First-principles data

Ga4InBa2Ge3 (P-4m2) / DFT-r2SCAN / colour CIELAB (L*) 81 / colour CIELAB (a*) -1 / colour CIELAB (b*) -2 / colour CIELAB (C*) 3
TlNa6Sb4 (C2/c) / r2SCAN+rVV10 / colour CIELAB (L*) 70 / colour CIELAB (a*) 0.00 / colour CIELAB (b*) 0.00 / colour CIELAB (C*) 1
Pd2P (Pnma) / DFT-r2SCAN / colour CIELAB (L*) 78 / colour CIELAB (a*) 1 / colour CIELAB (b*) 8 / colour CIELAB (C*) 8
V4KO10 (Cmcm) / r2SCAN+U / colour CIELAB (L*) 47 / colour CIELAB (a*) -5 / colour CIELAB (b*) -2 / colour CIELAB (C*) 5
Ga5Zn2Sr (Immm) / DFT-r2SCAN / colour CIELAB (L*) 89 / colour CIELAB (a*) 0.00 / colour CIELAB (b*) 0.00 / colour CIELAB (C*) 0.00
Au3Ca4Si (Pmm2) / DFT-r2SCAN / colour CIELAB (L*) 76 / colour CIELAB (a*) 1 / colour CIELAB (b*) 13 / colour CIELAB (C*) 13
BiLa6As5 (C2/m) / r2SCAN+rVV10 / colour CIELAB (L*) 64 / colour CIELAB (a*) 3 / colour CIELAB (b*) -3 / colour CIELAB (C*) 4
Ag2NiLa2 (C2/m) / DFT-r2SCAN / colour CIELAB (L*) 78 / colour CIELAB (a*) 2 / colour CIELAB (b*) 2 / colour CIELAB (C*) 3
IrTiZr (Pnma) / DFT-r2SCAN / colour CIELAB (L*) 75 / colour CIELAB (a*) 2 / colour CIELAB (b*) 4 / colour CIELAB (C*) 4
Ru6Hf5Mg (Immm) / DFT-r2SCAN / colour CIELAB (L*) 75 / colour CIELAB (a*) 2 / colour CIELAB (b*) 3 / colour CIELAB (C*) 4
C15 W2Hf (Fd-3m) / DFT-r2SCAN / colour CIELAB (L*) 81 / colour CIELAB (a*) 1 / colour CIELAB (b*) -3 / colour CIELAB (C*) 3
Cu4PdY (P-6m2) / DFT-r2SCAN / colour CIELAB (L*) 80 / colour CIELAB (a*) 2 / colour CIELAB (b*) 4 / colour CIELAB (C*) 4
Co2Ti2Sc (I4/mmm) / DFT-r2SCAN / colour CIELAB (L*) 78 / colour CIELAB (a*) 0.00 / colour CIELAB (b*) 1 / colour CIELAB (C*) 1
Bi2Sc2Ca2S (I4/mmm) / r2SCAN+rVV10 / colour CIELAB (L*) 67 / colour CIELAB (a*) 1 / colour CIELAB (b*) -5 / colour CIELAB (C*) 5
Bi8Te3 (R-3m) / r2SCAN+rVV10 / colour CIELAB (L*) 88 / colour CIELAB (a*) -2 / colour CIELAB (b*) -4 / colour CIELAB (C*) 4
Zn3Co4Mn2 (P-3m1) / DFT-r2SCAN / colour CIELAB (L*) 75 / colour CIELAB (a*) -1 / colour CIELAB (b*) -3 / colour CIELAB (C*) 3